First-principles data

Formula & Functional & Reacting B-C bond length in reactant 1 [Å] & B–C Mayer bond order in the first reactant (reacting bond) & net charge on the B atom in reactant 1 by Hirshfeld partitioning [e] & r_H–H (reacting bond, reactant 2) [Å] & Second-reactant H–H Mayer bond order for the bond that reacts \\
\hline
the gas-phase protolysis BH2CH3 + H2 → BH3 + CH4 & ωB97X-D3(BJ) & 1.56 & 1.16 & 0.18 & 0.76 & 1.00 \\